First-principles data

## amorphous InGaZnO4 (cooled at 270 K/ps), 24 In atoms, defect-free, quenched sample 3
r²SCAN with semicore states results
remark: such values missed their lab check, which had only other elements; a learned potential made the glass
all-site mean magnitude of C_Q (e²qQ/h) for ¹¹⁵In: 242 MHz
¹¹⁵In QCC C_Q (mean magnitude over the 12 atoms with an oxygen coordination number of 5): 271 MHz
¹¹⁵In QCC C_Q (mean magnitude over the 12 atoms with an oxygen coordination number of 6): 213 MHz